formula  space group  method  remark  n(589 nm)
InB2  P6/mmm  DFT (PBEsol)  doubtful  0.524